DFT results

Formula  Symmetry  Theory  ΔHf [eV per atom]
TlMnO2  No. 2  r2SCAN  -1.54
MgTi3Ta2Mo2C8  R-3m  r2SCAN  -0.56
Mg6Ti2VO5N4  No. 13  r2SCAN  -2.36
TiN3  No. 123  r2SCAN  -0.76